4H-SiC (space group P63mc), Mg on Si's site next to N on C's site, 4H polytype, charge -1, Cs symmetry by PBEsol at r2SCAN's lattice => average distance between the defect N atom and 3 neighboring Si atoms 1.821 angstrom
(0001) GaN capped with Al$_2$O$_3$, mean line of the regular Al atoms inside the amorphous Al2O3 in a stack by PBEsol ΔSCF on HSE06 geometries (remark: one small model of the interface; the glass has partly ordered) => Al 2p binding energy relative to the GaN VBM, calibrated to one measured peak 73.71 eV
an isolated pair of neutral Co and W atoms, lowest electronic state found, head-on collision, by centre-of-mass energy by scalar-relativistic PBE0 (remark: not checked against measurements; lacks spin-orbit coupling, which matters here) => apsis of the collision at 1 eV 1.735 angstrom, apsis of the collision at 3 eV 1.615 angstrom, apsis of the collision at 10 eV 1.446 angstrom, apsis of the collision at 30 eV 1.265 angstrom, apsis of the collision at 100 eV 1.048 angstrom
Hf$_{0.5}$Zr$_{0.5}$O$_2$ in space group Pca2₁ (No. 29), (001) film at +1% biaxial strain, one quasi-random Hf16Zr16O64 cell by r2SCAN+rVV10 => cell volume normalised by the number of cation sites 33.96 Å³, mean polar displacement of the anions from their fluorite sites 0.278 angstrom, σ$_∥$ (mean in-plane stress, tensile positive) 4.5 GPa
hydroxylated (0001) slab of wurtzite ZnO (bridging OH: 5.6 nm⁻²), Al atom (in C2H6Al; bonded to 2 C, and to 2 O of the surface) of reacted AlMe2Cl (split into C2H6Al (on O) and Cl (on Zn)), coverage 0.92 per nm² by r2SCAN+rVV10 (remark: the slab has an unscreened polarization field; other products may be lower) => min. Al-C bond distance 1.96 angstrom, largest bonded Al–C distance 2.00 angstrom, length of the Al-O bond to the substrate 1.81 angstrom, height along the surface normal, measured from the adsorbate-free slab's topmost heavy atom 1.5 angstrom
the reaction SiHI3* → SiI3* + H* on Si-terminated CoSi2(111) by harmonic transition-state theory on rev-vdW-DF2 (remark: this method missed its lab check on barriers; the saddle is mainly another motion than the bond's breaking) => 200 °C forward rate constant, log10(k/s⁻¹) 10.4, 300 °C forward rate constant, log10(k/s⁻¹) 10.8, 400 °C forward rate constant, log10(k/s⁻¹) 11.1, log10(k$_{rev}$/s⁻¹) at 300 °C, per site at unit coverages 0.1, log10 of the reaction probability per incident gas molecule at 300 °C -1.2
gas-phase reaction SbMe2(NH2) → SbMe2 + NH2 by a collision-limit estimate on PBE0-D3(BJ) (remark: not checked against measurements) => log₁₀ of the upper-bound high-pressure-limit rate coefficient in s⁻¹ at 200 °C -11.7, log₁₀ of the upper-bound high-pressure-limit rate coefficient in s⁻¹ at 300 °C -6.6, log₁₀ of the upper-bound high-pressure-limit rate coefficient in s⁻¹ at 400 °C -3.1
H-transfer step from adsorbed SiH$_2$ to the Ru(10$\bar{1}$5) surface, SiH$_2$* → SiH* + H* by optB88-vdW//rev-vdW-DF2 (remark: the same calculation in rev-vdW-DF2 missed its lab check) => forward activation barrier from the adsorbed reactant 0.01 eV
amorphous In-Ga-Zn oxide (In:Ga:Zn = 3:2:1), Ga atom (bonded to 4 O; 3.84 Å from the defect) at an O vacancy (charge 0; the missing O was bonded to 2 In, 1 Ga and 1 Zn; nearest metals Zn at 1.7 Å, Ga at 1.7 Å, In at 2.6 Å, In at 3.0 Å and In at 3.7 Å) by LAK on r2SCAN geometries (remark: such values missed their lab check; a learned potential made the glass) => ⁷¹Ga C_Q -14.7 MHz
hydrogen-passivated Si(111) surface with one H per outermost Si atom, Cl atom (in ClMoO2; bonded to Mo) of the adsorbed product of the step Si-H* + MoO2Cl2 → Si-MoO2Cl* + HCl, coverage 0.87 per nm² by r2SCAN ΔSCF on r2SCAN+rVV10 geometries (remark: not checked against measurements; the product may have lower forms) => Cl 2p3/2 initial-state shift vs. Mo-bound Cl in MoO$_2$Cl$_2$(g) -0.60 eV
diamond-cubic germanium (space group #227), germanium self-interstitial (Ge$_{i}$), net spin 0 μB at charge +2 and 1 μB at charge +1 by HISS (remark: one charge is never the lowest (negative U); this method missed its lab check) => transition level ε(+2/+1) measured from the VBM 0.82 eV, transition level ε(+2/+1) measured down from the CBM 0.24 eV
single water molecule introduced into a-InGaZnO$_4$ (remaining whole or reacting to form two -OH groups), at a site beside a void where it rests at charge 0 as two hydroxyls, with O bonded to Zn at 2.01 Å, Zn at 2.06 Å, In at 2.20 Å, and O bonded to Ga at 2.02 Å, In at 2.12 Å by r²SCAN (remark: a learned potential made the glass; not checked against measurements, and a related check on crystals missed; one site in one model) => energy of the hydroxyl pair with respect to the undissociated molecule -0.22 eV
B–O hydrolysis by H2O(l) in borosilicate glass modeled as the BF$_2$–OSi(OH)$_3$ cluster, 3 further explicit waters, in pure water, associative path by LC-ωPBE-D3(BJ)/SMD//B3LYP-D4 (remark: this method missed its lab check) => relative Gibbs energy of the pre-reactive complex (25 °C, separated reactants as zero) 8.4 kJ mol⁻¹, Gibbs free energy at 25 °C of adduct intermediate Int1 referenced to the infinitely separated reactants -39.5 kJ mol⁻¹, G$_{rel}$ of the 2nd TS (3 H transfers, T = 25 °C, zero at isolated reactants) -18.3 kJ mol⁻¹, ΔG(separated reactants → adduct Int2) at 25 °C -17.8 kJ mol⁻¹, G(TS3, B-O breaking) − ΣG(isolated reactants) at 25 °C 11.7 kJ mol⁻¹, G(product complex) − G(separated reactants) at 25 °C -24.9 kJ mol⁻¹
an O vacancy near the interface of amorphous HfO2 on amorphous SiO2, 0.3 Å into the amorphous HfO2 from interface 1, at a site bonded to 1 Hf + 1 Si by r²SCAN (remark: one site in one model; shallow levels aren't counted; a lower structure may be missing) => thermodynamically stable charge state with E$_F$ at the valence band maximum of amorphous HfO$_2$ 2 e, stable defect charge for the Fermi level at the bottom of the conduction band of amorphous HfO$_2$ 0.00 e
substitutional defect S_Se in an unsupported 2H-MoSe$_2$ sheet one monolayer thick by HSE06 (remark: not checked against measurements) => formation energy when neutral (from α-S and solid Se) -0.30 eV
O loss from CoO(acac)* to give Co(acac)* and O* on Co(0001), acac: acetylacetonate by r2SCAN+rVV10//rev-vdW-DF2 (remark: this method puts whole depositions too far uphill) => energy change of the surface reaction, each species adsorbed on its own 0.24 eV
layer of adsorbed H atoms on Si/Ti-terminated C54 TiSi$_2$(131) (lattice parameters a < b < c), 1.11 nm² cell by rev-vdW-DF2 (remark: the surface itself rearranges) => electron work function at a surface coverage of 21.7 nm⁻² 4.45 eV, Bader net charge per adsorbed species (mean) at 21.7/nm² -0.58 e, electron work function at a surface coverage of 23.5 nm⁻² 4.55 eV, Bader net charge per adsorbed species (mean) at 23.5/nm² -0.58 e
amorphous Al$_2$O$_3$ surface with an OH density of 7.2 nm⁻², reaction AsH3 → AsH2* + H* (with the H going to the surface's O), 1.11 nm² cell by optB88-vdW//r2SCAN+rVV10 (remark: r2SCAN+rVV10 missed its lab check on barriers; a lower path may exist; one patch of a glass that a learned potential made; the slab has a lower form) => E$_{TS}$ − E$_{IS}$, with the adsorbed state as initial state (IS) 1.33 eV, transition-state level, with the zero of energy at the separated reactants 0.91 eV
the reaction Rh(CH2CHCH2)2* → Rh(CH2CHCH2)(CH2CHCH)* + H* on Al/Rh-terminated RhAl(110) by rev-vdW-DF2 (remark: this method puts whole depositions too far uphill) => energy change of the surface reaction, each species adsorbed on its own -0.48 eV
amorphous In-Ga oxide (In:Ga = 3:1), O atom (bonded to 1 In and 2 Ga; 3.00 Å from the defect) at an O vacancy holding one H (charge -1; as H on metal; the missing O was bonded to 1 In and 2 Ga; nearest metals Ga at 1.7 Å, Ga at 1.9 Å, In at 2.0 Å, In at 3.2 Å and Ga at 3.2 Å) by HSE06 on r2SCAN geometries (remark: such values missed their lab check; a learned potential made the glass; it may ionize in a larger cell; metals trap two of the electrons, and in HSE06 such forms are almost never as stable as charge +1) => electric quadrupole coupling constant C_Q of the O-17 nucleus 4.71 MHz
gaseous GaMe(OtBu)⁺, singlet, cation of: (tert-butoxo)(methyl)gallium by ωB97X-D3(BJ) => Ga–C distance (center to ligand) 1.904 angstrom, gallium–oxygen distance 1.705 angstrom, angle subtended at Ga by C and O 173 deg
the aqueous oxidation of the Si-H bond of Si(GeH3)2(SiH3)-H (a cluster model of SiGe) by peracetic acid, 3 further explicit waters, etchant at 1 mol/L, one-step oxidation by ωB97M-V/C-PCM//B3LYP-D4 (remark: this method missed its lab check) => relative Gibbs energy of the pre-reactive complex (25 °C, separated reactants as zero) 37.7 kJ mol⁻¹, G(product complex) − G(separated reactants) at 25 °C -376.1 kJ mol⁻¹
F-for-O substitution in amorphous In-Zn oxide with 1 In to every 1 Zn, at an O site originally bonded to Zn at 1.86 Å, Zn at 1.88 Å, In at 2.07 Å by r²SCAN (remark: a learned potential made the glass; not checked against measurements; one site in one model) => reaction energy E$_r$ for occupying the vacant O site from ½F$_2$ (charge state going from 0 to +1, electron chemical potential at the CBM, negative if downhill) -4.40 eV, reaction energy E$_r$ for occupying the vacant O site from ½F$_2$ (charge state going from +2 to +1, electron chemical potential at the CBM, negative if downhill) -4.79 eV
rutile-type TiO$_2$ with 1 P on the Ti sublattice and 1 N on the O sublattice per 8-formula-unit cell, lowest arrangement found, stress-free, space group P1, the ideal rutile cell's axes a ≤ b by LDA (remark: not checked against measurements; the cell is polar, so this may be a frozen ferroelectric's response; undoped rutile TiO2 comes out much too soft; includes local shifts around the defects) => P$_{ion}$ (formal charges) 27.2 μC/cm2